First-principles data

r2SCAN + T-matrix and Boltzmann transport predicts that the point defect Ca(Si) in 4H-silicon carbide (4H polytype, quasi-cubic (k) Si site, charge +1, 3 unpaired electrons, no free-carrier scattering, 1e20 defects/cm³, 300 K, relaxation-time approximation) (remark: this method missed its lab check on dopants that give free carriers; the defect's scattering is probably a little low; leaves out scattering by the defect's spin or reorientation) has a frequency below which phonons carry 50% of the heat of 2.6 THz and a phonon mean free path Λ corresponding to a normalized cumulative thermal conductivity of 50% of 1100 nm. HSE06 (partly with r2SCAN force constants) + T-matrix and Boltzmann transport gives the point defect Mo(B) in cubic boron arsenide (F-43m, cubic) (charge -1, no free-carrier scattering, 1e20 defects/cm³, 300 K, relaxation-time approximation) (remark: the same calculation in r2SCAN missed its lab check on dopants that give free carriers; from a small supercell, whose images affect the defect strongly) a frequency below which phonons carry 50% of the heat of 3.3 THz and a phonon mean free path Λ corresponding to a normalized cumulative thermal conductivity of 50% of 180 nm. HSE06 (partly with r2SCAN force constants) + T-matrix and Boltzmann transport predicts that Ca on Hf's site in monoclinic HfO2 (P21/c) (charge -2, no free-carrier scattering, 1e20 defects/cm³, 300 K, relaxation-time approximation) (remark: the same calculation in r2SCAN missed its lab check on dopants that give free carriers; the defect's scattering is probably a little low; the host's anharmonic force constants fit less well than usual) has a frequency below which phonons carry 50% of the heat of 2.2 THz and a phonon mean free path Λ corresponding to a normalized cumulative thermal conductivity of 50% of 43 nm. HSE06 (partly with r2SCAN force constants) + T-matrix and Boltzmann transport gives the point defect P(Al) in B3 aluminum antimonide (neutral, 1e20 defects/cm³, 300 K, relaxation-time approximation) (remark: the same calculation in r2SCAN missed its lab check; from a small supercell, whose images affect the defect strongly) a frequency below which phonons carry 50% of the heat of 2.2 THz and a phonon mean free path Λ corresponding to a normalized cumulative thermal conductivity of 50% of 120 nm. PBEsol (partly with r2SCAN force constants) + T-matrix and Boltzmann transport predicts that the point defect C(Si) in zinc-blende Ge0.5Si0.5 (ordered model, neutral, 1e20 defects/cm³, 300 K, relaxation-time approximation) (remark: the same calculation in r2SCAN missed its lab check; the real, disordered material conducts heat much less well) has a frequency below which phonons carry 50% of the heat of 1.6 THz and a phonon mean free path Λ corresponding to a normalized cumulative thermal conductivity of 50% of 1000 nm. HSE06 (partly with r2SCAN force constants) + T-matrix and Boltzmann transport gives the point defect Mg(Si) in β-silicon nitride (neutral, 2 unpaired electrons, 1e20 defects/cm³, 300 K, relaxation-time approximation) (remark: the same calculation in r2SCAN missed its lab check; leaves out scattering by the defect's spin or reorientation; this method makes the pure crystal's conductivity far too high; the force constants are rough) a frequency below which phonons carry 50% of the heat of 2.7 THz and a phonon mean free path Λ corresponding to a normalized cumulative thermal conductivity of 50% of 310 nm. r2SCAN + T-matrix and Boltzmann transport gives the point defect Zn(Ga) in wurtzite gallium(III) nitride (P63mc, hexagonal) (charge -1, no free-carrier scattering, 1e20 defects/cm³, 300 K, relaxation-time approximation) (remark: this method missed its lab check on dopants that give free carriers; the defect's scattering is probably a little low) a frequency below which phonons carry 50% of the heat of 2.7 THz and a phonon mean free path Λ corresponding to a normalized cumulative thermal conductivity of 50% of 580 nm. r2SCAN + T-matrix and Boltzmann transport gives Mg on Be's site in wurtzite BeO (P63mc) (neutral, 1e20 defects/cm³, 300 K, relaxation-time approximation) (remark: this method missed its lab check) a frequency below which phonons carry 50% of the heat of 10 THz and a phonon mean free path Λ corresponding to a normalized cumulative thermal conductivity of 50% of 54 nm.